First-principles data

a-Al2O3 between tungsten (110) contacts, model's only W atom bonded to 13 W in the electrode in a stack | PBEsol on r2SCAN geometries (remark: atoms' shifts narrowly missed their lab check; one small model of the interface; the stack has a lower, rebuilt form) | initial-state W 4f binding energy minus its mean value inside the electrode: 0.01 eV